First-principles data

crystal, symmetry, system, functional, result
monoclinic Mg2CdZnO4, #8, "biaxial ε_∥ = +1%, (001) plane", HISS, calculated smallest valence-to-conduction band gap at the same k-point 3.801 eV
tetragonal SnSiO4, #82, "ε_[100] = -2.4%, uniaxial", LDA, calculated E_g 3.3 eV
TaSnSe2, P-6m2, -, PET-MAD-S 1.6 (machine-learned potential), cell volume per atom 24 Å³/atom
Mg2Nb2O7, C2/m, -, LDA, ΔH_f -3.0 eV atom⁻¹